With HSE06@PBE, we obtain for a two-dimensional crystal of Sb2Se2Te a calculated electronic band gap of 1.04 eV.